We ran r2SCAN+U on Ni2Mo3O8 in No. 186 and found that its Mo–O nearest-neighbor distance is 1.95 Å and its Ni–O nearest-neighbor distance is 1.96 Å.
We ran r2SCAN+rVV10 on HfSnO3 in No. 148 and found that its Hf–O nearest-neighbor distance is 2.08 Å and its Sn–O nearest-neighbor distance is 2.15 Å.
When SrAlB3O7 in Cmme is calculated with DFT-r2SCAN, the B–O nearest-neighbor distance is 1.39 Å, the Al–O nearest-neighbor distance is 1.81 Å and the Sr–O nearest-neighbor distance is 2.53 Å.
When TiVO4 in No. 109 is calculated with r2SCAN+U, the V–O nearest-neighbor distance is 1.89 Å and the Ti–O nearest-neighbor distance is 1.93 Å.
When BeCdSi2P4 in I-4 is calculated with DFT-r2SCAN, the Be–P nearest-neighbor distance is 2.23 Å, the Si–P nearest-neighbor distance is 2.25 Å and the Cd–P nearest-neighbor distance is 2.50 Å.
We ran DFT-r2SCAN on Y2Hf2O5S2 in I4/mmm and found that its Hf–O nearest-neighbor distance is 1.94 Å, its Y–O nearest-neighbor distance is 2.49 Å and its Y–S nearest-neighbor distance is 2.86 Å.
When BiGaO3 in No. 161 is calculated with DFT-r2SCAN, the Ga–O nearest-neighbor distance is 1.93 Å and the Bi–O nearest-neighbor distance is 2.27 Å.
We ran r2SCAN+U on Sr4FePtO8 in No. 65 and found that its Fe–O nearest-neighbor distance is 1.95 Å, its Pt–O nearest-neighbor distance is 1.97 Å and its Sr–O nearest-neighbor distance is 2.42 Å.
We ran DFT-r2SCAN on Cd3(BO3)2 in No. 58 and found that its B–O nearest-neighbor distance is 1.37 Å and its Cd–O nearest-neighbor distance is 2.26 Å.
When CaSnF6 in R-3 is calculated with DFT-r2SCAN, the Sn–F nearest-neighbor distance is 1.97 Å and the Ca–F nearest-neighbor distance is 2.25 Å.
When Cs3Sc2Cl9 in No. 167 is calculated with r2SCAN+rVV10, the Sc–Cl nearest-neighbor distance is 2.40 Å and the Cs–Cl nearest-neighbor distance is 3.60 Å.
We ran DFT-r2SCAN on SrYbSi4N7 in No. 186 and found that its Si–N nearest-neighbor distance is 1.70 Å, its Yb–N nearest-neighbor distance is 2.27 Å and its Sr–N nearest-neighbor distance is 2.93 Å.